Ag2Cu4Al (R3m), (11-20) surface, 5.5 Å film
functional: r2SCAN+D3(BJ)-ATM
work function Φ: 4.2 eV

GdIr2Si2 (I4/mmm, #139), (100)-oriented surface, 4.0 Å slab
functional: GGA-PBEsol
remark: not the ground state
work function Φ: 4.5 eV

LaYBi (P4/nmm), (100) surface, 11.5 Å film
functional: HISS
work function Φ: 3.2 eV

MgSc2Se (R-3m, #166), (11-20)-oriented surface, 9.0 Å slab
functional: HSE06
work function Φ: 3.2 eV

AlB4Mg (P6/mmm, #191), (11-20)-oriented surface, 4.5 Å slab
functional: r²SCAN
work function Φ: 4.7 eV

CrIr2, (001) film, about 8 Å thick ({0001} on the underlying hexagonal axes), with Pd for the outermost Ir
functional: r²SCAN
remark: doubtful
work function Φ: 4.7 eV

CaCuRuSi2 (I-4m2, #119), (100)-oriented surface, 9.9 Å slab
functional: LDA
work function Φ: 4.2 eV

AgAu8Pd2 (C2/m, #12), (110)-oriented surface, 7.8 Å slab
functional: r²SCAN
work function Φ: 5.0 eV

MoNi2, (001) slab, thickness t ≈ 11 Å
functional: LDA
work function Φ: 4.2 eV

Bi4Pt2Rh, (001) slab, thickness ≈ 12 Å, indices referred to the ordered cell
functional: GGA-PBEsol
work function Φ: 4.3 eV

AlCu2Ta (P4mm, #99), (110)-oriented surface, 9.9 Å slab
functional: HISS
work function Φ: 4.3 eV

Al5Cu4Rh (P4/m, #83), (110)-oriented surface, 4.6 Å slab
functional: GGA-PBEsol
work function Φ: 4.3 eV